Within DD-RSH-CAM, an In substitutional on Cd (InCd) in monoclinic HgCd2Se3 (mercury cadmium selenide) (Cc, monoclinic) (at (0.5, 0.08, 0.5), Wyckoff 4a) is found to have a transition level above valence band (+1/0) of 1.27 eV and a transition level below conduction band (+1/0) of 0.00 eV.